Computed values

## reaction AlH(CH3)2* → AlH(CH3)* + CH3* on Al-terminated γ-TiAl(110) precovered with 3.7 CH3CH(CH3)O per nm², slab cell with a surface area of 1.37 nm²
harmonic transition-state theory on RPBE//rev-vdW-DF2 results
remark: the layer rearranges into a higher form than its reference, and a lower one may exist; the search may have missed a lower arrangement of the layer; the barrier may be far too high, as the top wasn't joined to the reactant; no saddle, as the path falls straight to the products; further bonds break past the saddle
log10(k<sub>rev</sub>/s⁻¹) at 300 °C, per site at unit coverages: 0.1

## Ta(CH<sub>3</sub>)<sub>3</sub>(NH<sub>2</sub>)Cl<sub>2</sub>(ads) → Ta(CH<sub>3</sub>)<sub>3</sub>(NH)Cl<sub>2</sub>(ads) + H(ads) on ε-TaN(10-11) (N termination)
harmonic transition-state theory on rev-vdW-DF2 results
remark: this method missed its lab check on barriers
log10(k<sub>rev</sub>/s⁻¹) at 300 °C, per site at unit coverages: -14.9

## WSi<sub>2</sub>(112) surface reaction SiF<sub>4</sub>* → SiF<sub>3</sub>* + F* (tetragonal structure, Si-terminated slab, 9.6 at./nm² of preadsorbed F), slab cell with a surface area of 1.24 nm²
harmonic transition-state theory on r2SCAN+rVV10//rev-vdW-DF2 results
remark: the same calculation in rev-vdW-DF2 missed its lab check on clean surfaces' barriers; the surface itself rearranges; the layer rearranges into a higher form than its reference, and a lower one may exist; an adsorbed state may be short-lived; may include a further rebuilding of the surface
log10(k<sub>rev</sub>/s⁻¹) at 300 °C, per site at unit coverages: 0.2

## reaction CH2C(C)CH2* → CH2C(C)CH* + H* on Al-terminated RuAl(100) precovered with 1.9 tmm per nm², 1.07 nm² cell, tmm: trimethylenemethane
harmonic transition-state theory on r2SCAN+rVV10//rev-vdW-DF2 results
remark: the same calculation in rev-vdW-DF2 missed its lab check on clean surfaces' barriers
log10(k<sub>rev</sub>/s⁻¹) at 300 °C, per site at unit coverages: 10.0

## fragmentation of adsorbed Mo(CO)₅ into Mo(CO)₄ and CO adspecies on Si-terminated Mo₅Si₃(110)
harmonic transition-state theory on r2SCAN+rVV10//rev-vdW-DF2 results
remark: the same calculation in rev-vdW-DF2 missed its lab check on barriers
log10(k<sub>rev</sub>/s⁻¹) at 300 °C, per site at unit coverages: -1.1

## reaction Ru(Me-amd)* → Ru* + Me-amd* on Ru(10-15) precovered with 13.3 O per nm², 1.35 nm² cell, Me-amd: N,N'-dimethylacetamidinate
harmonic transition-state theory on r2SCAN+rVV10//rev-vdW-DF2 results
remark: the same calculation in rev-vdW-DF2 missed its lab check on clean surfaces' barriers; the layer rearranges into a higher form than its reference, and a lower one may exist; the search may have missed a lower arrangement of the layer; no saddle, and the path may rise further; may be too fast, as any rise to the separated fragments isn't counted
log10(k<sub>rev</sub>/s⁻¹) at 300 °C, per site at unit coverages: 12.8

## SiH<sub>2</sub>I<sub>2</sub>* dissociation to SiH<sub>2</sub>I* + I* on the (111) face of Si-terminated CoSi<sub>2</sub> carrying 3.6 CO per nm², slab cell with a surface area of 1.12 nm²
harmonic transition-state theory on RPBE//rev-vdW-DF2 results
log10(k<sub>rev</sub>/s⁻¹) at 300 °C, per site at unit coverages: 5.6

## SiH<sub>3</sub>CH<sub>3</sub>* → SiH<sub>2</sub>CH<sub>3</sub>* + H* on Si-terminated PtSi(011) (b < a < c) with 7.6 F nm⁻² preadsorbed, slab cell with a surface area of 1.58 nm²
harmonic transition-state theory on RPBE//rev-vdW-DF2 results
remark: the surface itself rearranges; the layer rearranges into a lower form than its reference; an adsorbed state may be short-lived; the layer has a lower arrangement that the search missed; the saddle has no imaginary mode on a rigid slab; counts from the reactant's rearranged layer; the top may be too high, as its layer is in a higher form than the reactant's; may include a further rebuilding of the surface
log10(k<sub>rev</sub>/s⁻¹) at 300 °C, per site at unit coverages: 8.6

## reaction PtF<sub>6</sub>* + Zn* → PtF<sub>5</sub>* + ZnF* on the Pt(111) surface
harmonic transition-state theory on RPBE//rev-vdW-DF2 results
remark: a lower minimum than the products' lies just after the saddle; no saddle was found on the path
log10(k<sub>rev</sub>/s⁻¹) at 300 °C, per site at unit coverages: -0.6

## acac* + N<sub>2</sub>H<sub>4</sub>* → Hacac* + NH<sub>2</sub>NH* on Rh(100), Hacac: acetylacetone (enol), acac: acetylacetonate
harmonic transition-state theory on RPBE//rev-vdW-DF2 results
log10(k<sub>rev</sub>/s⁻¹) at 300 °C, per site at unit coverages: 6.6

## reaction Mo(CH2CHCH2)Cp(CO)2* + H* → Mo(CH2CHCH2)(CO)2* + CpH* on Mo(321)
harmonic transition-state theory on rev-vdW-DF2 results
remark: this method missed its lab check on barriers; the barrier may be far too high, as the path may not begin at the reactant's lowest pose; only an estimate, as no saddle converged
log10(k<sub>rev</sub>/s⁻¹) at 300 °C, per site at unit coverages: 0.0

## reaction NiCp2* → Ni(cyclo[CCHCHCHCH])(Cp)* + H* on Ni-terminated δ-Ni2Si(100) (axes b < a < c)
harmonic transition-state theory on rev-vdW-DF2 results
remark: this method missed its lab check on barriers; an adsorbate's ring lies on the surface, and has nearly left its metal
log10(k<sub>rev</sub>/s⁻¹) at 300 °C, per site at unit coverages: -15.5

## bond-breaking step HCOOH* → CHOH* + oxygen adatom on iridium (211) with a preadsorbed CO density of 9.1 nm⁻², slab cell with a surface area of 1.09 nm²
harmonic transition-state theory on RPBE//rev-vdW-DF2 results
remark: the barrier may be too high, as the path starts above the reactants' lowest state
log10(k<sub>rev</sub>/s⁻¹) at 300 °C, per site at unit coverages: 10.0
log10 γ (reaction probability per gas-phase collision with the surface, no blocking by the layer, 300 °C): -25.5

## SiI<sub>3</sub>OC(CH<sub>3</sub>)(CHC(CH<sub>3</sub>)(O))* → SiI<sub>2</sub>OC(CH<sub>3</sub>)(CHC(CH<sub>3</sub>)(O))* + I* on Ni/Si-terminated NiSi(010) (axes b < a < c)
harmonic transition-state theory on r2SCAN+rVV10//rev-vdW-DF2 results
remark: the same calculation in rev-vdW-DF2 missed its lab check on barriers; the barrier may be too low, as DFT didn't follow the whole path; it probably has a faster way to split
log10(k<sub>rev</sub>/s⁻¹) at 300 °C, per site at unit coverages: -4.3
log10 of the reactive sticking coefficient at 300 °C: 0.0

## SiH<sub>3</sub>Cl* dissociation to SiH<sub>3</sub>* + Cl* on the (10-12) face of Si-terminated NbSi<sub>2</sub> carrying 3.9 N(CH<sub>3</sub>)<sub>2</sub> per nm², slab cell with a surface area of 1.53 nm²
harmonic transition-state theory on r2SCAN+rVV10//rev-vdW-DF2 results
remark: the same calculation in rev-vdW-DF2 missed its lab check on clean surfaces' barriers; the surface itself rearranges; the layer rearranges into a higher form than its reference, and a lower one may exist; only an estimate, as no saddle converged
log10(k<sub>rev</sub>/s⁻¹) at 300 °C, per site at unit coverages: 4.9

## reaction Al(CH3CH(CH2)CH3)(hfac)* → Al(CH3CH(CH2)CH3)* + hfac* on Al/Cu-terminated θ-CuAl2(101), hfac: hexafluoroacetylacetonate
harmonic transition-state theory on RPBE//rev-vdW-DF2 results
remark: the surface itself rearranges; the saddle has no imaginary mode on a rigid slab
log10(k<sub>rev</sub>/s⁻¹) at 300 °C, per site at unit coverages: 11.1

## Si<sub>2</sub>H<sub>6</sub>* → 2 SiH<sub>3</sub>* over Si-terminated Mo<sub>3</sub>Si(110) bearing 3.7 N(CH<sub>3</sub>)<sub>2</sub> per nm², slab cell with a surface area of 1.35 nm²
harmonic transition-state theory on rev-vdW-DF2 results
remark: this method missed its lab check on clean surfaces' barriers; the layer rearranges into a higher form than its reference, and a lower one may exist; the search may have missed a lower arrangement of the layer
log10(k<sub>rev</sub>/s⁻¹) at 300 °C, per site at unit coverages: 11.5
log10 γ (reaction probability per gas-phase collision with the surface, no blocking by the layer, 300 °C): 0.0

## dissociation of adsorbed Mo(NH<sub>3</sub>)(CO)<sub>4</sub> into adsorbed Mo(NH<sub>2</sub>)(CO)<sub>4</sub> and H on Mo/N-terminated β-Mo<sub>2</sub>N(001)
harmonic transition-state theory on rev-vdW-DF2 results
remark: this method missed its lab check on barriers; a ligand is bound by another atom than usual
log10(k<sub>rev</sub>/s⁻¹) at 300 °C, per site at unit coverages: -1.4

## the reaction WF6* + Si(CH3)3* → WF5* + SiF(CH3)3* on W(110)
harmonic transition-state theory on optB88-vdW//rev-vdW-DF2 results
remark: the same calculation in rev-vdW-DF2 missed its lab check on barriers; the path may rise further; a lower path, on which other bonds change too, may exist; only an estimate, as no saddle converged; further bonds break past the saddle
log10(k<sub>rev</sub>/s⁻¹) at 300 °C, per site at unit coverages: -5.9

## scission of SiH<sub>3</sub>CH<sub>3</sub>* into CH<sub>3</sub>* and SiH<sub>3</sub>* on Si-terminated MoSi<sub>2</sub> (112) in its tetragonal form, precovered with 16.9 F atoms per nm², slab cell with a surface area of 1.24 nm²
harmonic transition-state theory on RPBE//rev-vdW-DF2 results
remark: the surface itself rearranges; the layer rearranges into a higher form than its reference, and a lower one may exist; the layer has a lower arrangement that the search missed; may include a further rebuilding of the surface
log10(k<sub>rev</sub>/s⁻¹) at 300 °C, per site at unit coverages: -8.8

## dissociation of adsorbed SiIN(CH<sub>3</sub>)<sub>2</sub> into adsorbed SiN(CH<sub>3</sub>)<sub>2</sub> and I on Si/Ti-terminated C54 TiSi<sub>2</sub>(131) (a < b < c setting)
harmonic transition-state theory on r2SCAN+rVV10//rev-vdW-DF2 results
remark: the same calculation in rev-vdW-DF2 missed its lab check on barriers
log10(k<sub>rev</sub>/s⁻¹) at 300 °C, per site at unit coverages: 5.6

## dissociation of HCN* into CH* and N* on the Si-terminated TaSi<sub>2</sub>(10-12) surface precovered with 7.9 Si atoms/nm², slab cell with a surface area of 1.53 nm²
harmonic transition-state theory on optB88-vdW//rev-vdW-DF2 results
remark: the same calculation in rev-vdW-DF2 missed its lab check on clean surfaces' barriers; the surface itself rearranges
log10(k<sub>rev</sub>/s⁻¹) at 300 °C, per site at unit coverages: -5.3

## CH<sub>4</sub>* → CH<sub>3</sub>* + H* on a CoAl(110) slab (Al/Co-terminated) with a preadsorbed CH<sub>3</sub> coverage of 7.7 nm⁻², slab cell with a surface area of 0.91 nm²
harmonic transition-state theory on rev-vdW-DF2 results
remark: this method missed its lab check on clean surfaces' barriers; the program warned about an electronic state; the barrier may be too high, as the path starts above the reactants' lowest state
log10(k<sub>rev</sub>/s⁻¹) at 300 °C, per site at unit coverages: 8.6

## the reaction NH3* + F* → NH2* + HF* on Al-terminated Ni2Al3(10-11)
harmonic transition-state theory on rev-vdW-DF2 results
remark: this method missed its lab check on barriers
log10(k<sub>rev</sub>/s⁻¹) at 300 °C, per site at unit coverages: 9.7